First-principles data

PBEsol run on (1 0 0)-oriented ordered InP0.2As0.8 surface (I-4, No. 82), 14.3 Å thin film finished: γ_surf = 0.79 J m⁻²
r²SCAN run on SiSe2 (I-42d), (110) surface, 8.0 Å film (remark: doubtful: it includes the strain energy of another functional's geometry) finished: γ_surf = 0.52 J m⁻²
PBEsol run on (11-20)-oriented ZrSiC2 surface (R3m, No. 160), 9.9 Å thin film finished: γ_surf = 1.36 J m⁻²
PBEsol run on (11-20)-oriented BAlP2 surface (R3m, No. 160), 7.0 Å thin film finished: γ_surf = 0.81 J m⁻²
PET-MAD-S 1.6 (machine-learned potential) run on Sc3Al2N5 (C2/m), (100) surface, 3.5 Å film finished: γ_surf = 2.32 J m⁻²
PBEsol run on (1 0 0)-oriented PtCo2Fe3 surface (P2/m, No. 10), 6.3 Å thin film (remark: doubtful: it includes the strain energy of another functional's geometry) finished: γ_surf = 2.68 J m⁻²
PET-OMat-S (machine-learned potential) run on (11-20)-oriented GaBAs2 surface (R3m, No. 160), 14.9 Å thin film finished: γ_surf = 0.33 J m⁻²
PET-OMAD-S (machine-learned potential) run on (11-20)-oriented AlGaInP3 surface (P3m1, No. 156), 8.0 Å thin film finished: γ_surf = 0.80 J m⁻²